First-principles data

Sc₂LaAlO₆ (space group R3) / GGA-PBEsol / hole mass (harmonic mean over directions): 2.071 m_e
KScZr₂O₆ (space group Amm2) / GGA-PBEsol / hole mass (harmonic mean over directions): 1.797 m_e
ScAlO₃ (space group R32), at 4 gigapascals / revPBE (remark: doubtful) / hole mass (harmonic mean over directions): 1.237 m_e
Al₆Sb₅Bi (space group P4̄m2) / GGA-PBEsol / hole mass (harmonic mean over directions): 0.132 m_e
YSc2Ga2N5 (space group R-3m) / GGA-PBE / hole mass (harmonic mean over directions): 0.629 m_e
HfZrO₄ (space group P2₁/m), -2% (001) biaxial strain / GGA-PBEsol (remark: doubtful) / hole mass (harmonic mean over directions): 1.380 m_e
ScGaAl₆N₈ (space group Pm) / GGA-PBEsol (remark: doubtful) / hole mass (harmonic mean over directions): 3.617 m_e
MgGeN₂ (space group R3̄m) / DFT-LDA / hole mass (harmonic mean over directions): 0.702 m_e
Mg4SSeTe2 (space group P-42m) / r2SCAN meta-GGA (remark: doubtful) / hole mass (harmonic mean over directions): 0.655 m_e
Li₂BiNbO₆ (space group R3) / r2SCAN meta-GGA (remark: doubtful) / hole mass (harmonic mean over directions): 2.410 m_e
wurtzite MgS (space group P63mc) / GGA-PBEsol / hole mass (harmonic mean over directions): 0.641 m_e
Cs₄SnS₄ (space group P4̄3m) / GGA-PBEsol (remark: doubtful) / hole mass (harmonic mean over directions): 2.470 m_e